Ga2BP3 [Cm]
functional: PET-OMat-S (machine-learned potential)
softest optical mode frequency at q = 0 (negative if unstable): 101.2 cm-1